r2SCAN+rVV10 gives Au_5/SiO₂(101) (α-cristobalite, 2.4 OSiMe3 nm⁻², 2.4 OH nm⁻²) (most stable 3D or vertical isomer) (remark: may include a change of the surface itself; an atom lies within the surface) a closest Au···Au contact within the cluster of 2.54 Å, a shortest bond length to surface H of 2.13 Å, a net Bader charge of the cluster of -0.07 e, a net spin magnetization of the cluster by Hirshfeld partitioning of 0.9 μ_B and an adhesion energy from a single-point free-cluster reference at the supported geometry (positive if bound) of 2.51 eV.